formula & symmetry & system & method & remark & long-wavelength index of refraction (isotropic average) \\
\hline
orthorhombic Zn$_4$SSe$_2$Te & Pmm2, no. 25 & P = 4 GPa & PBEsol & doubtful & 2.751 \\